Relaxed structures from a DFT study of cleavage through a sheet of Mo on Co sites in the (111) plane of CoSi2 (Fm-3m); fluorite-type structure, 2.05 Mo per nm² or 1 per 4 primitive cells of the plane, neutral cell, cut between atomic planes 1.53 Å apart, with Si outermost on both sides

They can include metastable forms, forms that only their symmetry keeps from distorting, and reference structures, such as a clean host or a free molecule. Many lattices were held, and may come from another functional. Learned potentials proposed many of the starting structures, and made any amorphous part.

A slab (15 Co, 1 Mo and 32 Si atoms), relaxed in r2SCAN with the first 16 atoms held:
48
Lattice="7.5133 0 0 3.7567 6.5068 0 0 0 23.2" pbc="T T F"
Co 3.757 2.168 10.084
Co 7.514 2.168 10.084
Co 5.635 5.421 10.084
Co 9.392 5.421 10.084
Si 1.879 3.252 10.851
Si 5.635 3.252 10.851
Si 3.757 6.506 10.851
Si 7.514 6.506 10.851
Si 3.757 2.168 12.385
Si 7.514 2.168 12.385
Si 5.635 5.421 12.385
Si 9.392 5.421 12.385
Co 1.879 3.252 13.151
Co 5.635 3.252 13.151
Co 3.757 6.506 13.151
Co 7.514 6.506 13.151
Si 1.878 3.254 6.377
Si 5.637 3.252 6.377
Si 3.757 6.506 6.371
Si 7.512 6.505 6.377
Co 1.879 1.083 7.025
Co 5.635 1.084 7.025
Co 3.756 4.336 7.025
Co 7.514 4.337 7.027
Si 3.757 2.168 7.783
Si 7.514 2.167 7.787
Si 5.634 5.421 7.787
Si 9.392 5.422 7.787
Si 1.879 1.083 9.323
Si 5.636 1.084 9.323
Si 3.756 4.337 9.323
Si 7.514 4.337 9.323
Si 1.891 1.025 13.892
Si 5.679 1.124 13.892
Si 3.7 4.355 13.892
Si 7.514 4.337 13.983
Si 4.026 0.067 15.408
Si 1.803 2.986 15.408
Si 5.442 3.452 15.408
Si 3.757 6.506 15.444
Co 2.057 0.748 16.213
Co 5.836 1.406 16.213
Co 3.377 4.35 16.213
Mo 7.514 4.337 16.546
Si 3.757 2.168 16.833
Si 7.864 1.906 17.07
Si 5.233 5.249 17.07
Si 9.444 5.856 17.07

A periodic cell of the crystal with a sheet of the guest (Co15MoSi32), relaxed in r2SCAN with its height free:
{"group": "R-3m", "cell": {"a": 7.513, "c": 37.335}, "sites": [["Co", "3b", 0, 0, 0.5], ["Co", "6c", 0, 0, 0.2494], ["Co", "9d", 0, 0.5, 0.5], ["Co", "9e", 0, 0.5, 0], ["Co", "18h", 0.0028, 0.5014, 0.2489], ["Mo", "3a", 0, 0, 0], ["Si", "6c", 0, 0, 0.0667], ["Si", "6c", 0, 0, 0.1875], ["Si", "6c", 0, 0, 0.3112], ["Si", "6c", 0, 0, 0.4387], ["Si", "18h", 0, 0.5, 0.813], ["Si", "18h", 0.0012, 0.5006, 0.4385], ["Si", "18h", 0.0026, 0.5013, 0.9368], ["Si", "18h", 0.0222, 0.5111, 0.3099]]}

A periodic cell of the crystal with a sheet of the guest (15 Co, 1 Mo and 32 Si atoms), relaxed in r2SCAN with its height free:
48
Lattice="7.5133 0 0 3.7567 6.5068 0 -3.7567 -2.1689 12.3819" pbc="T T T"
Si 1.863 3.357 0.734
Si 3.644 -0.01 0.822
Si 5.652 3.184 0.82
Si 7.27 0.103 1.123
Co 1.722 1.135 1.421
Co 3.763 4.418 1.421
Co 7.479 4.326 1.529
Co 5.423 1.105 1.722
Si 3.592 2.255 2.299
Si 5.626 5.449 2.32
Si 7.401 2.208 2.405
Si 9.315 5.393 2.384
Si 1.83 1.11 3.824
Si 3.754 4.365 3.823
Si 7.491 4.343 3.883
Si 5.612 1.087 3.978
Co 3.706 2.201 4.581
Co 5.63 5.456 4.593
Co 7.494 2.181 4.662
Co 9.394 5.397 4.65
Si 0 0.001 5.407
Si 3.756 0.016 5.388
Si 1.856 3.244 5.446
Si 5.608 3.283 5.394
Si -1.835 -1.144 6.945
Si 1.941 -1.055 6.899
Si -0.008 2.173 6.945
Si 3.775 2.175 6.911
Co 0.036 -0.021 7.706
Co 3.855 0.005 7.685
Co 5.626 3.32 7.702
Co 1.877 3.181 7.764
Si 5.715 1.153 8.442
Si 1.956 0.985 8.476
Si 3.728 4.327 8.489
Si 7.535 4.348 8.503
Si 4.054 0.04 9.935
Si 0.112 -0.052 9.979
Si 1.991 2.946 9.999
Si 5.583 3.41 9.982
Co 2.13 0.747 10.845
Co 5.86 1.307 10.759
Co 3.599 4.297 10.852
Mo 7.71 4.303 11.149
Si -1.675 -0.746 11.574
Si 0.328 1.886 11.555
Si 3.843 2.125 11.587
Si 1.71 -1.247 11.781
